DFT results

| compound | space group | system | theory | remark | result | measured |
|---|---|---|---|---|---|---|
| orthorhombic TlU2Se6 | Immm, #71 | +1.2% isotropic strain within the (001) plane | r²SCAN | - | total magnetic moment per atom 0.48 μ_B/atom | - |
| Zr2CoSb | P21/m | - | r²SCAN | - | bulk modulus B 125 GPa | - |
| cubic HfBi12O20 | I23, #197 | +3.6% biaxial (001) strain at constant perpendicular cell length | r²SCAN | - | average nearest-neighbour interatomic distance 2.079 angstrom; shortest bond length from Bi to its first coordination sphere 2.067 angstrom; first-shell Bi bond distance (max.) 2.280 angstrom | - |
| monoclinic PtSnTi2S8 | P2/m, #10 | - | HSE06+D3(BJ) | - | calculated bandgap energy 0.55 eV | - |
| tetragonal AlCo3Nb2 | P4/mmm, #123 | +1.5% isotropic strain within the (110) plane | LDA | - | calculated bandgap energy 0.00 eV | - |
| tetragonal Pd5Ti3 | P4/mmm, #123 | - | HSE06 | - | calculated bandgap energy 0.00 eV | - |
| hexagonal NbC (niobium carbide) | P6_3/mmc, #194 | - | PET-MAD-S 1.6 (machine-learned potential) | - | Debye temperature (elastic) 638.4 K | NbC (Fm-3m): Debye temperature 742 K (from elastic constants, per gram-atom basis, average or preferred value) |
| orthorhombic Cr2VTiN4 | Pmmm, #47 | at 4 GPa | PBEsol | doubtful | reflectance (589 nm) 56.32 %; index of refraction at 589 nm 2.174; imaginary part of the refractive index at 589 nm 3.136; index of refraction at 193 nm 2.292; imaginary part of the refractive index at 193 nm 1.924 | - |